DFT results

formula, case, method, remark, ⁶⁷Zn quadrupolar coupling constant C_Q [MHz]
"a-InGaZnO4 (low density, 4.75 g/cc)", "Zn atom (bonded to 5 O at 1.98 to 2.26 Å), defect-free, quenched sample 8", HSE06 on r2SCAN geometries, such values missed their lab check; a learned potential made the glass, 21.4